Formula, Space group, Case, Theory, Adsorption energy of O from the exchange-correlation functional chosen for this run [eV], H2O adsorption energy E_ads from the exchange-correlation functional used in this trial [eV], Atomic oxygen adsorption energy minus H2O adsorption energy from the attempt's density functional [eV]
Sm2O3, C2/m, (20-1) surface, r²SCAN, 2.40, -0.80, 3.20